Computed values

We ran OFR2 on trigonal Ga$_{6}$Al$_{2}$AsSb$_{7}$ (No. 156) and found that its calculated E$_{LUMO}$ − E$_{HOMO}$ is 0.000 eV.
When a neutral Pd-on-Mg antisite defect (Pd$_{Mg}$) in monoclinic Mg$_{2}$Pd$_{5}$Au$_{5}$ (No. 12) (36-atom supercell, elemental reference states) is calculated with HSE06 (remark: doubtful: it includes the strain energy of another functional's geometry), the formation energy is 1.8 eV.
We ran r²SCAN on a Mg atom occupying a Sn lattice site (Mg$_{Sn}$) in hexagonal Ca$_{3}$CoIn$_{3}$Sn$_{2}$ (No. 189) (1-in-6 replacement) and found that its substitutional energy is 1.0 eV.
When a Te atom occupying a Cl lattice site (Te$_{Cl}$) in orthorhombic Ba$_{3}$SiCl$_{2}$ (No. 71) (1-in-10 replacement) is calculated with r2SCAN+D3(BJ)+SOC (remark: doubtful: it includes the strain energy of another functional's geometry), the substitutional energy is 1.1 eV.
We ran PBEsol on a (10$\bar{1}$0) slab of rhombohedral Sc$_{4}$RhPd$_{2}$Ga (No. 166) (4.0 Å thin film) and found that its specific surface energy is 1.6 J/m2.
When a Bi atom occupying a Sn lattice site (Bi$_{Sn}$) (site 2 of 2) in tetragonal BeCdSn$_{2}$As$_{4}$ (No. 82) (1-in-8 replacement) is calculated with SevenNet-l3i5 (machine-learned potential), the substitutional energy is 0.7 eV.
We ran r2SCAN+SOC on a (110) slab of tetragonal MgInSnBi (No. 99) (7.3 Å thin film) and found that its density of electronic states g(E) within roughly 0.2 eV on either side of the Fermi level is 0.545 states/eV per atom.
When orthorhombic Li$_{3}$TaNb$_{2}$Co$_{3}$Al$_{3}$ (No. 44) is calculated with WC (remark: doubtful: it includes the strain energy of another functional's geometry), the E$_{f}$ is -0.3 eV atom⁻¹.
We ran r2SCAN+SOC on a neutral Ti-on-Nb antisite defect (Ti$_{Nb}$) in rhombohedral Hf$_{2}$NbTi$_{2}$C$_{5}$ (No. 166) (40-atom supercell, elemental reference states) (remark: doubtful: it includes the strain energy of another functional's geometry) and found that its formation energy is -0.6 eV.
When Y2Pd3ZnSi4 (P-4m2) is calculated with mTASK, the density of electronic states g(E) within roughly 0.4 eV on either side of the Fermi level is 0.272 states/eV per atom.
When the (100) surface of RbLiBr2 (Immm) (6.4 Å film) is calculated with PET-OMAD-S (machine-learned potential), the specific surface energy is 0.3 J/m2.
When a W atom occupying a Ge lattice site (W$_{Ge}$) in orthorhombic ZnGeN$_{2}$ (1-in-8 replacement) is calculated with TPSS, the net spin magnetic moment per cell is 1.926 μB and the largest atomic spin magnetic moment is 1.379 μB.
When the (110) surface of MnCu2Al Heusler alloy (Fm-3m) (4.1 Å film) is calculated with HSE06 (remark: doubtful), the spin polarization near E$_{F}$ is -19.72 %.
We ran CAM-B3LYP on Al substituting for Ga (site 1 of 3) in In5Ga3P8 (R3m) (11.1% Al) (remark: doubtful: the cell isn't fully relaxed) and found that its calculated widest band gap in the vicinity of the Fermi level is 3.904 eV and its calculated E$_{LUMO}$ − E$_{HOMO}$ is 3.904 eV.
When a Cl atom occupying an O lattice site (Cl$_{O}$) in a sheet of TeO$_{3}$ (1-in-24 replacement) is calculated with HSEsol (remark: doubtful), the net spin magnetic moment per cell is 0.500 μB and the largest atomic spin magnetic moment is 0.050 μB.
We ran HSE06 on monoclinic Cs$_{3}$PSeS$_{2}$ (No. 8) and found that its ΔE$_{mix}$ vs. R3m Cs$_{3}$PS$_{3}$ and R3m Cs$_{3}$PSe$_{3}$ is 0.286 meV per atom.
When a neutral missing Se atom (v$_{Se}$) (site 1 of 7) in trigonal TiPt$_{4}$S$_{3}$Se$_{7}$ (No. 156) (supercell of 45 atoms) is calculated with GFN1-xTB (tight binding) (remark: doubtful: the average over energy may be far from the value at the Fermi level itself, and can even change the other way), the density of electronic states g(E) within roughly 0.4 eV on either side of the Fermi level is 0.558 states/eV per atom.
We ran HISS+SOC on the (110) surface of MgYNiCu (F-43m) (9.2 Å film) and found that its work function φ is 3.0 eV.
When orthorhombic Mg$_{3}$ZnO$_{4}$ (No. 44) is calculated with r²SCAN, the unit-cell parameter a is 3.478 Å, the lattice parameter b is 8.473 Å and the lattice parameter c is 6.009 Å.
When the (11-20) surface of Nb2V2CN3 (P3m1) (5.8 Å film) is calculated with PBEsol, the calculated VBM–CBM gap is 0.0 eV.
We ran HSE06 on a (100) slab of orthorhombic CdZnS$_{2}$ (No. 33) (10.2 Å thin film) and found that its E$_{vac}$ − E$_{CBM}$ is 3.8 eV.
When a (100)-cut slab of TlHBr$_{2}$ (~7 Å thick, indexed on the ordered crystal's axes, outermost Br replaced by I) is calculated with PBEsol, the E$_{vac}$ − E$_{VBM}$ is 5.8 eV.
When a (0001) slab of rhombohedral Au$_{3}$Sn$_{3}$Bi (No. 148) (12.1 Å thin film) is calculated with r2SCAN+SOC, the work function φ is 4.7 eV.
We ran r²SCAN on N substituting for O (4-fold site) in La4Zr3O12 (R-3) (1 in 24) and found that its net spin magnetic moment per cell is 1 μB and its largest atomic spin magnetic moment is 0.704 μB.
When an atomically thin sheet of monoclinic GeSSe (No. 14) (1L) is calculated with PET-OMat-S+D3(BJ) (machine-learned potential), the E$_{f}$ is -0.3 eV atom⁻¹.
We ran PBEsol+DMFT on a (100) slab of tetragonal CaNiAsN (No. 129) (3.7 Å thin film) and found that its maximum dynamically screened moment of a d shell in the paramagnetic state is 0.011 μB and its largest unscreened (instantaneous) d-shell local moment is 0.676 μB.
When Ba4Au2S4BrCl (P2/m) is calculated with AM05 (remark: doubtful: it includes the strain energy of another functional's geometry), the ΔE$_{mix}$ vs. R$\bar{3}$m Ba$_{2}$AuS$_{2}$Br and R$\bar{3}$m Ba$_{2}$AuS$_{2}$Cl is 13.98 meV per atom.
We ran LDA on a neutral missing Np atom (v$_{Np}$) in hexagonal NpB$_{2}$ (No. 191) (supercell of 24 atoms) and found that its density of electronic states g(E) within roughly 0.4 eV on either side of the Fermi level is 1.106 states/eV per atom, its spin polarization near E$_{F}$ is -2.51 %, its net spin magnetic moment per cell is 1.069 μB and its largest atomic spin magnetic moment is 1.132 μB.
When a neutral In-on-Zr antisite defect (In$_{Zr}$) in tetragonal Zr$_{4}$InGe (No. 124) (24-atom supercell, elemental reference states) is calculated with PBEsol, the formation energy is 0.9 eV.
When a neutral O interstitial (O$_{i}$) in cubic Sc$_{4}$O (No. 221) (supercell of 35 atoms) is calculated with r²SCAN, the density of electronic states g(E) within roughly 0.4 eV on either side of the Fermi level is 1.265 states/eV per atom.
When HfAuZn4 (P6/mmm) is calculated with r²SCAN, the E$_{f}$ is -0.2 eV atom⁻¹.
When tetragonal Ti$_{2}$Fe (No. 139) is calculated with r2SCAN+SOC, the calculated VBM–CBM gap is 0.0 eV.